ωB97M-V//PBE0-D3(BJ) predicts that the gas-phase reaction CH2NCCH → CH2N + CHC (remark: not checked against measurements) has a ΔH_r(T = 298 K) of 457.6 kJ/mol.
ωB97M-V//ωB97X-D3(BJ) predicts that the gas-phase ligand exchange SiCl(CH3)3 + AlH3 → SiHCl(CH3)2 + AlH2(CH3) (remark: not checked against measurements) has a ΔH_r(T = 298 K) of 8.8 kJ/mol, a reaction free energy ΔG at 100 °C and 1 bar of -4.5 kJ/mol, a reaction free energy ΔG at 200 °C and 1 bar of -7.6 kJ/mol, a reaction free energy ΔG at 300 °C and 1 bar of -10.7 kJ/mol and a reaction free energy ΔG at 400 °C and 1 bar of -13.7 kJ/mol.
ωB97M-V//ωB97X-D3(BJ) predicts that the formation of GeCl3SiCl3 from GeCl4 and SiCl2 via gas-phase insertion has a ΔH_r(T = 298 K) of -176.1 kJ/mol, a reaction free energy ΔG at 100 °C and 1 bar of -114.1 kJ/mol, a reaction free energy ΔG at 200 °C and 1 bar of -96.3 kJ/mol, a reaction free energy ΔG at 300 °C and 1 bar of -78.4 kJ/mol and a reaction free energy ΔG at 400 °C and 1 bar of -60.5 kJ/mol.
PW6B95-D3(BJ)//ωB97X-D3(BJ) predicts that the gas-phase reaction CoCp(CO)2 + Si(NH2)4 → Co(NH2)(CO)2 + Si(NH2)3(cyclo[CHCHCHCHCH]) (second reactant: a molecular model of an amino group; surface modeled: silicon nitride) (remark: not checked against measurements; a ground state's spin is unsure) has a ΔH_r(T = 298 K) of 222.8 kJ/mol.
PW6B95-D3(BJ)//ωB97X-D3(BJ) predicts that the gas-phase ligand exchange Al(CH3CH(CH3)O)(CH3)2 + Zn(C2H5)2 → Al(C2H5)(CH3)2 + Zn(CH3CH(CH3)O)(C2H5) (remark: not checked against measurements) has a ΔH_r(T = 298 K) of 77.1 kJ/mol.
r²SCAN-D4//PBE0-D3(BJ) gives the gas-phase reaction Al(N(CH3)2)(CH3)2 → Al(CH3N)(CH3)2 + CH3 (remark: not checked against measurements) a ΔH_r(T = 298 K) of 326.6 kJ/mol.
PBE0-D3(BJ) predicts that the gas-phase reaction Cu(thd)2 + NH3 → Cu(NH2)(thd) + Hthd (thd: 2,2,6,6-tetramethyl-3,5-heptanedionato) (remark: not checked against measurements) has a 298 K reaction enthalpy of 104.3 kJ/mol and a reaction entropy at a temperature of 298 K and a pressure of 1 bar of 59 J/(mol K).
ωB97M(2)//PBE0-D3(BJ) gives the gas-phase reaction Ir(acac)3 + NH3 → Ir(NH2)(acac)2 + Hacac (acac: acetylacetonato) (remark: not checked against measurements) a 298 K reaction enthalpy of 145.6 kJ/mol.
ωB97M-V//ωB97X-D3(BJ) gives the gas-phase reaction Ru(C2H5)Cp(CO)2 + C6H5OH → Ru(OC6H5)(C2H5)(CO)2 + CpH (second reactant: a molecular model of a phenolic hydroxyl; surface modeled: an oxidised carbon mask, or a resist) (remark: not checked against measurements; the new group bends back onto the metal, which a surface may not allow) a ΔH_r(T = 298 K) of 147.4 kJ/mol, a reaction free energy ΔG at 100 °C and 1 bar of 148.9 kJ/mol, a reaction free energy ΔG at 200 °C and 1 bar of 149.5 kJ/mol, a reaction free energy ΔG at 300 °C and 1 bar of 150.2 kJ/mol and a reaction free energy ΔG at 400 °C and 1 bar of 151.0 kJ/mol.
PW6B95-D3(BJ)//ωB97X-D3(BJ) predicts that the gas-phase abstraction Al(N(CH3)2)3 + OH → Al(CH3NCH2)(N(CH3)2)2 + H2O has a ΔH_r(T = 298 K) of -114.9 kJ/mol.
CCSD(T)//PBE0-D3(BJ) gives the gas-phase reaction RuOF3 → RuOF2 + F (remark: not checked against measurements; a ground state's spin is unsure) a ΔH_r(T = 298 K) of 273.4 kJ/mol.
r²SCAN-D4//PBE0-D3(BJ) gives the gas-phase reaction TiI4 + SiH4 → TiHI3 + SiH3I (remark: not checked against measurements) a 298 K reaction enthalpy of 110.2 kJ/mol.
CCSD(T)//PBE0-D3(BJ) gives the gas-phase reaction ZnH(NHtBu) → Zn + tBuNH2 (remark: not checked against measurements) a 298 K reaction enthalpy of 18.9 kJ/mol.
PBE0-D3(BJ) gives the gas-phase reaction ZrCp2Me2 + HF → ZrCpMe2F + CpH (remark: not checked against measurements) a 298 K reaction enthalpy of -8.1 kJ/mol and a reaction entropy at a temperature of 298 K and a pressure of 1 bar of 61 J/(mol K).
CCSD(T)//PBE0-D3(BJ) predicts that the gas-phase reaction MnCp2 + NH3 → MnCp(NH2) + CpH (remark: not checked against measurements; a ground state's spin is unsure) has a 298 K reaction enthalpy of 75.9 kJ/mol.
ωB97M-V//PBE0-D3(BJ) predicts that the gas-phase reaction WBr6 + H2O → WBr5(OH) + HBr (remark: not checked against measurements) has a 298 K reaction enthalpy of -19.2 kJ/mol, a reaction Gibbs free energy at 298 K and 1 bar of -26 kJ/mol, a reaction Gibbs free energy at 500 K and 1 bar of -32 kJ/mol and a reaction Gibbs free energy at 700 K and 1 bar of -38 kJ/mol.
PBE0-D3(BJ) predicts that the gas-phase reaction Zr(NMe2)3(O2CH) → ZrH(NMe2)3 + CO2 (remark: not checked against measurements) has a 298 K reaction enthalpy of 180.6 kJ/mol and a reaction entropy at a temperature of 298 K and a pressure of 1 bar of 140 J/(mol K).
PBE0-D3(BJ) predicts that the gas-phase reaction SiH3Cl + NH3 → SiH2Cl(NH2) + H2 has a 298 K reaction enthalpy of -50.4 kJ/mol and a reaction entropy at a temperature of 298 K and a pressure of 1 bar of -19 J/(mol K).
PW6B95-D3(BJ)//ωB97X-D3(BJ) gives the gas-phase reaction CH3CH2OH + Si(OCH3)(OSiH3)3 → Si(OH)(OSiH3)3 + CH3CH2OCH3 (second reactant: a molecular model of a methoxy group; surface modeled: silica) (remark: not checked against measurements) a ΔH_r(T = 298 K) of -15.7 kJ/mol.
CCSD(T)//PBE0-D3(BJ) gives the gas-phase reaction Zr(nPr)(OMe)3 → ZrH(OMe)3 + propene (remark: not checked against measurements) a 298 K reaction enthalpy of 105.5 kJ/mol.
ωB97M-V//PBE0-D3(BJ) predicts that the gas-phase reaction Bi(OtBu)3 → Bi(OH)(OtBu)2 + Me2C=CH2 (remark: not checked against measurements) has a 298 K reaction enthalpy of 60.6 kJ/mol, a reaction Gibbs free energy at 298 K and 1 bar of 3 kJ/mol, a reaction Gibbs free energy at 500 K and 1 bar of -38 kJ/mol and a reaction Gibbs free energy at 700 K and 1 bar of -80 kJ/mol.
PBE0-D3(BJ)//ωB97X-D3(BJ) gives the gas-phase conversion of IrCl3 to Ir(SiH3)Cl2 via silylation by SiH4 with release of HCl (remark: not checked against measurements; strong spin-orbit coupling is left out) a ΔH_r(T = 298 K) of -89.9 kJ/mol.
ωB97M-V//PBE0-D3(BJ) predicts that the gas-phase reaction PtF5 → PtF4 + F (remark: not checked against measurements; unsure, as CCSD(T) disagrees; spin-orbit coupling is treated only roughly) has a ΔH_r(T = 298 K) of 125.5 kJ/mol.
r²SCAN-D4//ωB97X-D3(BJ) gives the gas-phase protolysis Cu(Me-amd) + HCl → CuCl + HMe-amd (HMe-amd: N,N'-dimethylacetamidine, Me-amd: N,N'-dimethylacetamidinate) (remark: the same calculation in ωB97M-V missed its lab check on transition metals' reaction enthalpies) a ΔH_r(T = 298 K) of -68.0 kJ/mol.
PW6B95-D3(BJ)//ωB97X-D3(BJ) predicts that the gas-phase oxidative addition Ir(MeCp) + CH3CH2I → Ir(C2H5)(MeCp)I (remark: the same calculation in ωB97M-V missed its lab check on transition metals' reaction enthalpies; strong spin-orbit coupling is left out) has a ΔH_r(T = 298 K) of -383.8 kJ/mol.
ωB97M-V//ωB97X-D3(BJ) gives the gas-phase conversion of BBr3 to BBr2SiH3 via silylation by SiH4 with release of HBr (remark: not checked against measurements) a ΔH_r(T = 298 K) of 78.7 kJ/mol, a reaction free energy ΔG at 100 °C and 1 bar of 65.8 kJ/mol, a reaction free energy ΔG at 200 °C and 1 bar of 62.5 kJ/mol, a reaction free energy ΔG at 300 °C and 1 bar of 59.2 kJ/mol and a reaction free energy ΔG at 400 °C and 1 bar of 55.8 kJ/mol.
optB88-vdW//PBE0-D3(BJ) predicts that the gas-phase reaction Al(CH3CH(CH2)CH3)2Cl → Al(CH3CH(CH2)CH3)2 + Cl (remark: not checked against measurements) has a ΔH_r(T = 298 K) of 495.0 kJ/mol.
PBE0-D3(BJ)//ωB97X-D3(BJ) gives the oxidative addition CuI(g) + SiH2Cl2(g) → CuH(SiHCl2)I(g) (remark: the same calculation in ωB97M-V missed its lab check on transition metals' reaction enthalpies; a species has a lower, rearranged form; a species is a high-lying triplet, not what would really form) a ΔH_r(T = 298 K) of 168.8 kJ/mol.
r²SCAN+rVV10//PBE0-D3(BJ) gives the gas-phase reaction AlH2I → AlH2 + I (remark: not checked against measurements) a ΔH_r(T = 298 K) of 343.1 kJ/mol.
r²SCAN-D4//PBE0-D3(BJ) predicts that the gas-phase reaction AuMe3(PMe3) + H2O → AuMe2(OH)(PMe3) + CH4 (remark: not checked against measurements) has a 298 K reaction enthalpy of -41.4 kJ/mol.
ωB97M(2)//PBE0-D3(BJ) predicts that the gas-phase reaction Ru(MeCp)(dmpd) + NH3 → Ru(MeCp)(NH2) + Hdmpd (dmpd: 2,4-dimethylpentadienyl) (remark: not checked against measurements) has a 298 K reaction enthalpy of 241.7 kJ/mol.
PBE0-D3(BJ) predicts that the gas-phase reaction Sb(OiPr)3 + NH3 → Sb(NH2)(OiPr)2 + iPrOH (remark: not checked against measurements) has a 298 K reaction enthalpy of 32.4 kJ/mol and a reaction entropy at a temperature of 298 K and a pressure of 1 bar of 39 J/(mol K).